Calculated properties

crystal  space group  system  theory  remark  result
C4MoTi2Zr  R3m, #160  -  r2SCAN  -  N(E) within ~0.2 eV of EF 0.253 states/eV per atom
(100) HfNTa surface  P4/nmm, #129  6.5 Å film  PBEsol  -  N(E) within ~0.2 eV of EF 0.658 states/eV per atom
(0001) BaMg3 surface  P6_3/mmc, #194  8.0 Å film  PBEsol  -  N(E) within ~0.2 eV of EF 1.102 states/eV per atom
Zr3C2O  C2/m  (010) surface, 9.8 Å film  PBEsol  -  N(E) within ~0.2 eV of EF 0.413 states/eV per atom
TiNb  P4/mmm  (110) surface, 9.7 Å film  SOGGA  -  N(E) within ~0.2 eV of EF 1.625 states/eV per atom
Ag5InSr  -  (100)-oriented film, about 7 Å thick, with Li for the outermost Ag  PBEsol  -  N(E) within ~0.2 eV of EF 0.479 states/eV per atom
(010) GePtYb surface  Pnma, #62  4.4 Å film  r2SCAN  doubtful  N(E) within ~0.2 eV of EF 2.845 states/eV per atom
Ti5Ru6As  -  (001) film, about 13 Å thick (on the ordered crystal's own axes)  r2SCAN  -  N(E) within ~0.2 eV of EF 0.596 states/eV per atom
(001) PScTi surface  P4/nmm, #129  14.1 Å film  v2-sregTM  -  N(E) within ~0.2 eV of EF 0.803 states/eV per atom
(001) Cu4MnTe4 surface  I-42m, #121  5.9 Å film  r2SCAN  -  N(E) within ~0.2 eV of EF 0.568 states/eV per atom; spin polarization around the Fermi energy 25.88 %; maximum local spin moment 3.960 μB
MoReS3Te  Pm  sheet, 5 layers  r²SCAN+D3(BJ)  doubtful: the cells may differ in a second way, such as a distortion that only some of them made, so their differences needn't come from the stated change  N(E) within ~0.2 eV of EF 0.614 states/eV per atom
(001) PPdTi surface  Pnma, #62  3.6 Å film  r2SCAN  -  N(E) within ~0.2 eV of EF 0.917 states/eV per atom
(11-20) BaCuGeSr surface  R3m, #160  4.3 Å film  EV93  -  N(E) within ~0.2 eV of EF 0.675 states/eV per atom
PtY5Zn4  P4/mmm, #123  -  LDA  -  N(E) within ~0.2 eV of EF 0.878 states/eV per atom
InPY2  R-3m, #166  -  r2SCAN  -  N(E) within ~0.2 eV of EF 0.426 states/eV per atom; average electron speed at the Fermi level 5.610 10⁵ m/s
Sc4Ag2InAl  R-3m  (10-10) surface, 7.0 Å film  PBEsol  -  N(E) within ~0.2 eV of EF 1.027 states/eV per atom
(100) Mo3V8 surface  C2/m, #12  10.7 Å film  r2SCAN  -  N(E) within ~0.2 eV of EF 1.176 states/eV per atom
SrPtGe3  I4mm  -  r2SCAN  -  N(E) within ~0.2 eV of EF 0.319 states/eV per atom
(311) fcc Ag surface  -  12.2 Å film  SCC-DFTB (tight binding)  -  N(E) within ~0.2 eV of EF 0.315 states/eV per atom
Hf2PSe2  R-3m  sheet, 2 layers  LDA  -  N(E) within ~0.2 eV of EF 0.306 states/eV per atom
HfMo2Nb6  -  (001)-oriented film, about 9 Å thick (on the ordered crystal's own axes), with Ti for the outermost Nb  PBEsol  -  N(E) within ~0.2 eV of EF 1.014 states/eV per atom
Al3IrRu2Sc3  P-62m, #189  -  r2SCAN  -  N(E) within ~0.2 eV of EF 0.667 states/eV per atom
(100) Ag3GaSr surface  I4mm, #107  4.7 Å film  HISS  -  N(E) within ~0.2 eV of EF 0.434 states/eV per atom
(11-20) NTiZr2 surface  P6_3/mmc, #194  4.8 Å film  LDA  -  N(E) within ~0.2 eV of EF 1.315 states/eV per atom